DFT results

Formula & Functional & Remark & Thermochemical threshold at 0 K [eV] \\
\hline
gas-phase dissociative ionization e⁻ + PdCp(NH2) → PdCp⁺ + NH2 + 2 e⁻ & PBE0-D3(BJ)//ωB97X-D3(BJ) & not checked against measurements & 9.06 \\